Simulation summary

Cr3 Mn3 O16 Sn2 in Cm was studied in HSE06, where its calculated minimum direct band gap equals 2.12 eV and its calculated Eg (with SOC) equals 2.12 eV.
Mg(ClO4)2·4H2O in C2/m was studied in r2SCAN+rVV10, where its calculated minimum direct band gap equals 6.26 eV.
Within HSE06, C5H8N2O2 in Pnma is found to have a calculated minimum direct band gap of 3.82 eV and a calculated Eg (with SOC) of 3.79 eV.
Li2Zn(CO3)2 in R-3 was studied in HSE06, where its calculated minimum direct band gap equals 6.60 eV and its calculated Eg (with SOC) equals 5.75 eV.
Ag2 Bi1 Se4 Y1 in P2/m was studied in HSE06, where its calculated minimum direct band gap equals 1.53 eV, its calculated Eg (with SOC) equals 0.66 eV and its calculated minimum vertical band gap in the presence of SOC equals 1.27 eV.
Within r2SCAN+rVV10, F1 Np1 S2 Tl1 in P2_1/m is found to have a calculated minimum direct band gap of 1.05 eV.
Within HSE06, Bi2 Ni1 O6 Y1 in R3 is found to have a calculated minimum direct band gap of 1.24 eV and a calculated Eg (with SOC) of 1.11 eV.
As4 Ba3 Si2 in C2/c was studied in HSE06, where its calculated minimum direct band gap equals 0.83 eV and its calculated Eg (with SOC) equals 0.67 eV.